DFT results

HSE12s predicts that a (001)-oriented film of magnesium zinc oxide (Mg$_2$ZnO$_3$) (thickness ≈ 13 Å, indexed as {100} in the underlying cubic cell, Hg substituted for the outermost Zn) has a theoretical band gap of 0.25 eV.

BLYP gives Sb substituting for Te (4-fold site) in K2Te5 in C2/m (1 in 20) (remark: doubtful: it includes the strain energy of another functional's geometry) a substitution energy of 0.61 eV.

r2SCAN+rVV10 gives Cu-site Zn in orthorhombic yttrium copper oxide (YCuO$_3$) in Pbcm (substitution level 1/8) a net spin moment of the cell of 1 μB and a largest spin moment on one atom of 0.201 μB.

GGA-PBEsol predicts that S-site P in tetragonal platinum(II) sulfide (PtS) in P4$_2$/mmc (biaxial ε$_∥$ = +1.5% on (001), doping level 1/16) has a substitution energy of 0.60 eV.

SevenNet-0 (machine-learned potential) gives LaMgPd2Hg in F222 a volume of 21.9 Å³ per atom.

r2SCAN meta-GGA predicts that the (100) facet of orthorhombic ruthenium dinitride (RuN$_2$) in Pnnm (thickness t = 6.1 Å) has a work function of 4.72 eV.

rev-vdW-DF2 gives cubic hafnium ruthenium germanide (Hf$_4$Ru$_7$Ge$_6$) in Im$\bar{3}$m a density of states within about 0.4 eV of the Fermi level of 0.546 states/eV per atom.

MACE-MPA-0 (machine-learned potential) predicts that orthorhombic HfTiAu$_8$Zn$_6$ intermetallic in Cmmm has an elastic Debye temperature of 169.7 K.

GGA-PBEsol gives W-site Ta in orthorhombic tungsten trioxide (WO$_3$) in P2$_1$2$_1$2$_1$ (substitution level 1/8) a lattice constant a of 5.394 Å, a lattice constant b of 5.395 Å, a lattice constant c of 7.700 Å, a mean distance from the doped site to its 6 nearest neighbours of 1.972 Å and a change in volume per atom of 2.684 %.

PET-OMat-S (machine-learned potential) predicts that tetragonal YCoAl$_5$ intermetallic in P4/mmm has a shear modulus (Hill average) of 72.21 GPa, a Young's modulus (Hill average) of 171.5 GPa, an elastic constant C11 of 189.7 GPa, an elastic constant C12 of 29.61 GPa, an elastic constant C13 of 43.51 GPa and an elastic constant C33 of 213.0 GPa.

HSE06 hybrid DFT gives hexagonal La$_3$Pt$_2$In$_3$ intermetallic in P$\bar{6}$2m a density of states within about 0.4 eV of the Fermi level of 0.518 states/eV per atom.

MACE-MPA-0 (machine-learned potential) predicts that monoclinic Au$_5$Ag$_2$In$_3$ intermetallic in C2/c has a volume of 20.2 Å³ per atom.